## Mg3HfTi2Pd6 [Cmmm, orthorhombic]
AM05 results
density of states within about 0.4 eV of the Fermi level: 0.855 states/eV per atom

## ordered Ta1.5Nb0.5Mo [I4/mmm, tetragonal]
SG4 results
density of states within about 0.4 eV of the Fermi level: 0.978 states/eV per atom

## Pt16BiSb [C2/m, monoclinic]
GGA-PBEsol results
density of states within about 0.4 eV of the Fermi level: 0.993 states/eV per atom
shear modulus (Hill average): 51.52 GPa
Young's modulus (Hill average): 144.4 GPa
Poisson's ratio (Hill average): 0.402
longitudinal speed of sound in a polycrystal: 3.940 km/s
transverse speed of sound in a polycrystal: 1.597 km/s

## ZrV2SnSe8 [P-3m1, trigonal], FM state
r2SCAN+D3(BJ) results
density of states within about 0.4 eV of the Fermi level: 0.432 states/eV per atom
spin polarisation near the Fermi level: 71.68 %
largest spin moment on one atom: 1.494 μB

## MoCoSi [Pnma]
r2SCAN meta-GGA results
density of states within about 0.4 eV of the Fermi level: 0.774 states/eV per atom
shear modulus (Hill average): 130.8 GPa
Young's modulus (Hill average): 336.4 GPa
Poisson's ratio (Hill average): 0.286
longitudinal speed of sound in a polycrystal: 7.305 km/s
transverse speed of sound in a polycrystal: 3.997 km/s

## Hf8V3CrIr4 [Pm-3m, cubic]
GGA-PBEsol results
density of states within about 0.4 eV of the Fermi level: 0.854 states/eV per atom
spin polarisation near the Fermi level: -50.40 %
largest spin moment on one atom: 1.523 μB

## Mn4Pd8MgInBi2 [C2/m, monoclinic]
GGA-PBEsol results
density of states within about 0.4 eV of the Fermi level: 0.452 states/eV per atom
spin polarisation near the Fermi level: -19.39 %
largest spin moment on one atom: 4.031 μB

## Sc3IrZn2 [I4/mmm, tetragonal]
BEEF-vdW results
density of states within about 0.4 eV of the Fermi level: 0.622 states/eV per atom

## Cr2C [Fddd, orthorhombic]
r2SCAN meta-GGA results
density of states within about 0.4 eV of the Fermi level: 0.740 states/eV per atom

## Ti2Hf2O7 [C2/m, monoclinic]
GGA-PBEsol results
remark: doubtful: it relaxed to a cell whose proportions differ from the given one's by over 8%
density of states within about 0.4 eV of the Fermi level: 0.373 states/eV per atom
spin polarisation near the Fermi level: 70.29 %
largest spin moment on one atom: 0.806 μB

## AgMg5 [I4/mcm]
TM results
density of states within about 0.4 eV of the Fermi level: 0.388 states/eV per atom

## W2Pd2AgAu [Imma], at 8 GPa
r2SCAN meta-GGA results
density of states within about 0.4 eV of the Fermi level: 0.418 states/eV per atom

## Au8Cd3 [C2/m], on the lattice of Au8Ag3
r2SCAN+SOC results
density of states within about 0.4 eV of the Fermi level: 0.276 states/eV per atom

## Co9InSn2 [P-3m1, trigonal]
DFT-LDA results
density of states within about 0.4 eV of the Fermi level: 1.513 states/eV per atom
spin polarisation near the Fermi level: -67.72 %
largest spin moment on one atom: 1.506 μB

## La4IrO7 [C2/m], -4.5% uniaxial strain along [010]
r2SCAN meta-GGA results
density of states within about 0.4 eV of the Fermi level: 0.116 states/eV per atom
energy relative to the unstrained cell: 26.64 meV/atom
uniaxial stress, positive in tension: -12.52 GPa

## Sn3Sb2Se6 [P-31m, trigonal], [11-20], [0001] shear strain component = +2.25%
rev-vdW-DF2 results
density of states within about 0.4 eV of the Fermi level: 0.161 states/eV per atom

## CrPd2 [Fmmm]
WC results
density of states within about 0.4 eV of the Fermi level: 0.843 states/eV per atom
largest spin moment on one atom: 2.383 μB

## Zr4ZnCdN [P-1], on the lattice of Zr4ZnCdO
HSE06 hybrid DFT results
density of states within about 0.4 eV of the Fermi level: 0.557 states/eV per atom

## Pt5Cu2Al7 [Cmmm, orthorhombic], under biaxial strain of -0.8% in the (001) plane
r2SCAN meta-GGA results
density of states within about 0.4 eV of the Fermi level: 0.224 states/eV per atom
mean in-plane stress, positive in tension: -1.673 GPa

## InSb4Se7 [P-3m1, trigonal], same cell size and shape as InSb4Te7
rev-vdW-DF2 results
density of states within about 0.4 eV of the Fermi level: 0.283 states/eV per atom

## HfZr2Pt4Ge4 [Immm], at 6 GPa
r2SCAN meta-GGA results
remark: doubtful: the average over energy may be far from the value at the Fermi level itself, and can even change the other way
density of states within about 0.4 eV of the Fermi level: 0.295 states/eV per atom

## BaCaRu2O6 [Pmn21, orthorhombic]
GGA-PBEsol results
density of states within about 0.4 eV of the Fermi level: 0.813 states/eV per atom

## Ag3AsO4 [P-43n, cubic], under biaxial strain of -3% in the (001) plane
WC results
density of states within about 0.4 eV of the Fermi level: 0.298 states/eV per atom

## Mg2GdLi [I4/mmm]
TASK results
density of states within about 0.4 eV of the Fermi level: 0.412 states/eV per atom
largest spin moment on one atom: 7.275 μB

## TiWS3Se [P3m1], on the lattice of NbWS3Se
LAK results
density of states within about 0.4 eV of the Fermi level: 0.262 states/eV per atom

## Ru2Cu7Al3 [I-4m2, tetragonal], +3% (001) biaxial strain, out-of-plane dimension fixed
GGA-PBEsol results
density of states within about 0.4 eV of the Fermi level: 0.483 states/eV per atom
spin polarisation near the Fermi level: -4.07 %
largest spin moment on one atom: 0.257 μB
energy relative to the unstrained cell: 21.70 meV/atom
mean in-plane stress, positive in tension: 9.082 GPa

## In6AsSb5 [Pmmm, orthorhombic]
r2SCAN meta-GGA results
density of states within about 0.4 eV of the Fermi level: 0.480 states/eV per atom

## AuAg5Sn6 [P-3m1, trigonal], same cell size and shape as AuCu5Sn6
r2SCAN meta-GGA results
density of states within about 0.4 eV of the Fermi level: 0.286 states/eV per atom

## Pd2ScTe3 [P-3m1, trigonal]
rev-vdW-DF2 results
density of states within about 0.4 eV of the Fermi level: 0.502 states/eV per atom

## Mo5Ge3 [I4/mcm], +1.5% uniaxial strain along [001], other dimensions held
GGA-PBEsol results
density of states within about 0.4 eV of the Fermi level: 0.701 states/eV per atom
energy relative to the unstrained cell: 3.813 meV/atom
uniaxial stress, positive in tension: 5.306 GPa

## VS [P63mc, hexagonal], +−+− spin arrangement
r2SCAN meta-GGA results
density of states within about 0.4 eV of the Fermi level: 0.500 states/eV per atom
largest spin moment on one atom: 2.047 μB

## PbPd6Bi [Amm2]
vdW-DF2 results
density of states within about 0.4 eV of the Fermi level: 0.450 states/eV per atom